Computed values

Within PBE+D3(BJ), HfPt2S6 (space group P-31m) is found to have an atomic volume of 20.2 A^3/atom.

Within DFT (PBEsol), a neutral Zr-on-Ti antisite defect (site 1 of 2) in ZrTi4N5 (space group C2/m) (30-atom cell) is found to have an average DOS within approximately ±0.4 eV of the Fermi level of 0.396 states/eV per atom.